First-principles data

NiCoPt2Fe2Mn2 (space group Pc, monoclinic), 2:2 superlattice by LDA (remark: doubtful: the average over energy may be far from the value at the Fermi level itself, and can even change the other way) -> density of states within about 0.4 eV of the Fermi level 1.291 states/eV per atom
Al10WNb (space group P312, trigonal), 1:1 superlattice by LAK (remark: doubtful) -> density of states within about 0.4 eV of the Fermi level 0.270 states/eV per atom
NbWSeSTe2 (space group P3m1), 2 + 2 superlattice by PBE+D3(BJ) (remark: doubtful) -> density of states within about 0.4 eV of the Fermi level 0.467 states/eV per atom
Zn2Al2Ni3Mn (space group P4mm, tetragonal), 2:2 superlattice by PBE -> density of states within about 0.4 eV of the Fermi level 0.496 states/eV per atom, spin polarisation near the Fermi level -14.09 %, largest spin moment on one atom 2.953 μB